First-principles data

compound & symmetry & case & method & remark & result \\
\hline
orthorhombic Hf0.5Zr0.5O2(100) on amorphous SiO2 & - & Si atom (bonded to 3 O at 1.60 to 1.68 Å and 1 Si at 2.34 Å; 3.3 Å from the defect's centre; 1.2 Å into the amorphous SiO2 from the interface) at an O vacancy with added Cl (charge -1; 0.1 Å into the amorphous SiO2 from the interface) in a stack & HSE06 ΔSCF & atoms' shifts narrowly missed their lab check; one small model of the interface; the alloy is an ordered stand-in; includes a wider rearrangement of the stack; atoms move off their sites; the frozen core made Si's shifts 12% too large in test molecules & defect-induced shift in the Si 2p binding energy of the same atom -1.03 eV \\
initially bare tetragonal SrTiO3(001), SrO-ended, after replacing 2.5 O per nm² by 2 Cl each & - & reaction O(surface) + 2 HCl(g) → 2 Cl(surface) + H2O(g), 1.21 nm² cell & HSE06//r2SCAN+rVV10 & not checked against measurements; a rebuilt layer, which a real surface needn't reach & mean energy of reaction for building up this coverage from zero -3.07 eV; coverage-averaged reaction energy, 0.8 nm⁻² → this coverage -2.82 eV \\
α-cristobalite SiO$_{2}$(101) with a single-silanol density of 4.9 nm⁻² & - & band of the Si-O stretch of OH bonded to Si (mixed with the motion of the slab's own bonds; the higher in wavenumber of 2 such; 2 modes per cell) at the reacting site after the step O-SiMe3* + ZrCl4 → O-ZrCl3* + SiMe3Cl (earlier: SiMe3(NMe2) binds at O-H and loses NMe2 as HNMe2), cell covering 1.6 square nanometres & r2SCAN+rVV10 & the product may have lower forms & average length of the stretching bonds 1.615 Å; Cartesian force constant of the bonded pair projected onto the bond axis 28.8 eV/Å²; fraction of the band's vibrational character from the assigned motion 65 % \\
O vacancy in amorphous In–W–O with a cation ratio In:W of 14:1 & - & 3-site average, local environment of the O site: 2 In & HSE06 hybrid DFT & a learned potential made the glass; probably too shallow; leaves out levels buried in the valence band; some of its traps are shallow in r2SCAN, and may ionise in a larger cell & occupied defect Kohn–Sham eigenvalue relative to the CBM, charge 0 -0.79 eV \\
the reaction HCHO* → CH2* + O* on Rh(111) precovered with 2.5 Me-amd per nm² & - & 1.57 nm² cell, Me-amd: N,N'-dimethylacetamidinate & rev-vdW-DF2 & this method missed its lab check on clean surfaces' barriers & activation energy from the adsorbed reactant 1.16 eV; reverse activation barrier from the separately adsorbed products 1.38 eV \\
reaction Ir(C2H4)2(acac)* → Ir(C2H4)2* + acac* on Ir(211) precovered with 4.4 Al per nm² & - & 1.82 nm² cell, acac: acetylacetonate & RPBE//rev-vdW-DF2 & an adsorbed state may be short-lived; the barrier may be far too high, as the path may not begin at the reactant's lowest pose; no saddle was found on the path & barrier along the proposed path, relative to the adsorbed reactant 0.19 eV \\
4H-SiC & - & oxygen-vacancy pair (OC–VC), hk configuration on C sites, total magnetic moment 1 μ_B for q = +3 and 0 μ_B for q = +2 & DD-r2SCAN & one charge is never the lowest (negative U); the pair isn't bound at some charges & transition level ε(2+/3+) measured from the VBM 0.44 eV; transition level ε(2+/3+) measured down from the CBM 3.07 eV \\
F on O's site in amorphous In-Zn oxide (In:Zn = 1:2) & - & charge +1, as a fluoride ion, with F bonded to Zn at 1.95 Å, Zn at 2.19 Å, In at 2.20 Å & r2SCAN meta-GGA & a learned potential made the glass & highest harmonic frequency from a partial Hessian of the defect atoms only 407 cm⁻¹; net Bader charge of that fluorine atom -0.79 e \\
monoclinic Ga$_{2}$O$_{3}$ & - & iron-lithium pair (FeGa–LiGa), minimum-energy configuration at every charge state & r2SCAN meta-GGA & the supercell may bias an open shell's anisotropy; not checked against measurements & formation energy sensitivity to equibiaxial tensile strain in the (001) plane for the defect with charge 0, ∂E$_{form}$/∂ε 25 meV/%; dE_f/dε (uniaxial stress ∥ [100], tensile ε > 0, q = 0) 21 meV/% \\
bilayer of a-HfO$_{2}$ on top of a-InGaZnO$_{4}$ & - & model's 16 O atoms bonded to four Hf in the amorphous HfO2 in a stack & PBEsol on HSE06 geometries & atoms' shifts narrowly missed their lab check; one small model of the interface & mean O 1s chemical shift (initial state) from the average binding energy in the bulk-like region of the amorphous HfO$_{2}$ 0.17 eV; min ΔE$_{B}$(O 1s, initial state) relative to the amorphous HfO$_{2}$ interior mean -0.16 eV; O 1s ΔBE_max (initial state, vs. a-HfO$_{2}$ interior mean) 0.47 eV \\
Rh in place of one Ru atom in the top plane of the stepped Ru(10-15) surface & - & - & rev-vdW-DF2 & this method missed its lab check on pure metals & substitution energy of Rh for Ru relative to bulk Rh and bulk Ru -0.44 eV; energy change on moving the impurity to this site from an equivalent site 3.9 Å below the surface -0.43 eV \\
ScAl7N8 & Cm & Ag on Al's site, an ordered alloy, on the 2a site with 4 N neighbours at a mean 1.91 Å & DD-RSH-CAM & less sure for a partly filled d or f shell & transition level ε(0/+) measured from the VBM 1.39 eV; donor ionization energy (0/+) 4.61 eV; acceptor ionization energy (−/0) 2.02 eV; transition level ε(−/0) measured down from the CBM 3.98 eV; transition level ε(2−/−) measured from the VBM 2.70 eV; transition level ε(2−/−) measured down from the CBM 3.31 eV \\
Ge(100)-(2×1), with one SH and one H on each dimer, and every SH on the same side of the row & - & band of the antisymmetric deformation of CH3 bonded to N (12 modes per cell) at the reacting site after the step S-H* + Hf(NMe2)4 → S-Hf(NMe2)3* + HNMe2, 1.3 nm² cell & r2SCAN+rVV10 & the product may have lower forms & intensity-weighted band centre (harmonic) 1486 cm⁻¹; harmonic freq. (deuterated, H → D) 1065 cm⁻¹ \\
hydroxylated wurtzite ZnO(10-10), with 3.0 terminal OH, 3.0 bridging OH and 3.0 H2O per nm² & - & reaction O-H* + MoO2Cl2 → O-MoO2Cl* + HCl (first ligand exchange), 1.34 nm² cell & rev-vdW-DF2//r2SCAN+rVV10 & not checked against measurements; includes a rearrangement of the surface; other bonds change too & pre-reaction adsorption energy (negative = energetically favorable) -1.05 eV \\
AlI$_{3}$* → AlI$_{2}$* + I* step on Al/Sc-terminated Al$_{3}$Sc(111) carrying 2.5 preadsorbed N,N'-dimethylacetamidinate (Me-amd) ligands per nm² & - & 2.03 nm² cell, Me-amd: N,N'-dimethylacetamidinate & harmonic transition-state theory on RPBE//rev-vdW-DF2 & an adsorbed state may be short-lived; it may split as it lands; may be too fast, as any rise to the separated fragments isn't counted & 200 °C forward rate constant, log10(k/s⁻¹) 10.6; 300 °C forward rate constant, log10(k/s⁻¹) 11.0; 400 °C forward rate constant, log10(k/s⁻¹) 11.2 \\
β-Si$_{3}$N$_{4}$ (10$\bar{1}$0) facet functionalized with NH$_{2}$ at 4.5/nm² and NH at 4.5/nm² & - & O atom (in CHO2; bonded to C; accepting an H bond from N) of the adsorbed product of the step NH2* + HCOOH → O2CH* + NH3, surface concentration Γ = 0.76 nm⁻² & r2SCAN ΔSCF on r2SCAN+rVV10 geometries & not checked against measurements; the product may have lower forms; less sure, as electrons probably drifted into a level that the hole pulls down & O 1s core-electron binding energy shift (ΔCEBE) relative to O bound to C in an isolated HCOOH molecule -2.28 eV; electronic relaxation part of the oxygen 1s XPS shift, referenced to O attached to C in HCOOH vapour -1.73 eV \\
a 6-layer stack of WSe2 in AbA CaC BcB CaC AbA BcB stacking & - & sites lettered from the bottom, anions in capitals & HSE06 on r2SCAN+rVV10 geometries & not checked against measurements & layer 5 character of the conduction-band minimum (bottom layer = 1) 9 %; layer 6 character of the conduction-band minimum (bottom layer = 1) 2 % \\
threefold-coordinated Ge with two Si and one Ge neighbours and an unpaired dangling bond, near SiO$_{2}$ on relaxed Si$_{0.75}$Ge$_{0.25}$(001) & - & 1.4 Å into the Si0.75Ge0.25 from interface 1, total charge 0, reaction: Ge• + H2O → Ge-OH + H & r2SCAN + harmonic transition-state theory & one path at one site in one model; the released atom ends up bonded, not free; more than one step, with one saddle converged; only H's modes are counted; no tunnelling; not checked against measurements & k$_{H}$/k$_{D}$ for the forward reaction at 125 °C 6.9; k$_{H}$/k$_{D}$ for the forward reaction at 400 °C 3.1 \\
La at an Ru site in a-Ru$_{50}$Zr$_{50}$ & - & site-averaged & r2SCAN meta-GGA & a learned potential made the glass & Bader charge on the La atom 0.62 e; V$_{Bader}$(La) 21.5 Å3; local moment on the La atom 0 Bohr magnetons; d$_{NN}$ of La 2.50 Å \\
interfacial diffusion of Ta along the Ti-terminated Ir(111)–TiN(111) coincidence boundary & - & commensurate 16:13 interface supercell, rotated 13.9°, TiN strained 0.8%/0.8% & RPBE & the same calculation in r2SCAN missed its lab check; an idealized interface; metastable, as the host can rebuild around the defect & energy of substitutional Ta paired with an Ir-site vacancy, relative to the lowest-energy Ta state there 0.90 eV \\
the reactant complex of the gas-phase protolysis InF3 + CH3C(O)OH → In(CH3C(O)O)F2 + HF & - & singlet & ωB97M-V//ωB97X-D3(BJ) & not checked against measurements & enthalpy at 298 K with respect to the infinitely separated reactants -152.6 kJ/mol \\
the reaction Cu(hfac)(cod)* → Cu(hfac)* + cod* on Al-terminated θ-CuAl2(001) precovered with 1.6 CH3CH(CH2)CH3 per nm² & - & 1.83 nm² cell, cod: 1,5-cyclooctadiene, hfac: hexafluoroacetylacetonate & harmonic transition-state theory on optB88-vdW//rev-vdW-DF2 & the same calculation in rev-vdW-DF2 missed its lab check on clean surfaces' barriers; the layer has a lower arrangement that the search missed; the saddle has no imaginary mode on a rigid slab; the surface itself rearranges; the layer rearranges into a lower form than its reference; may be too fast, as any rise to the separated fragments isn't counted; further bonds break past the saddle & log10 of the unblocked reaction probability per gas-surface encounter at 300 °C (no blocking by the layer) 0.0 \\
Cu(111) slab with adsorbed Al(acac)(CH$_{3}$)$_{2}$ & - & acac: acetylacetonate & optB88-vdW//rev-vdW-DF2 & the same calculation in rev-vdW-DF2 missed its lab check & adsorbate binding energy (negative = attractive) -0.90 eV; formation energy ΔE$_{f}$ with respect to solid aluminum and gaseous CH$_{4}$, H$_{2}$O and H$_{2}$ 3.41 eV \\
clean Sc$_{2}$O$_{3}$(111), bixbyite (D5_3) structure & - & reaction Sc* + 3 Hhfac(g) → Sc vacancy holding 3 H + Sc(hfac)3(g) at a top Sc atom (originally bonded to 5 O), simulation cell with a 1.67 nm² cross-section parallel to the surface & HSE06-D3(BJ)//r2SCAN+rVV10 & r2SCAN+rVV10 missed its lab check on which materials etch; the last uptake includes an O atom's return to its site & total reaction energy per atom removed -1.62 eV \\